DFT-PBEsol predicts that V5Cr4Zn [P4/mmm] has a bulk modulus B of 215 GPa.
DFT-PBEsol gives Ta5Nb2C7 (tantalum niobium carbide) [R-3m] a bulk modulus B of 337 GPa.
rev-vdW-DF2 gives LuYCl2Br4 [C2] a bulk modulus B of 12 GPa.
DFT-PBEsol gives the Sr-Mg-Pd compound SrMgPd2 [R-3m] a bulk modulus B of 48 GPa.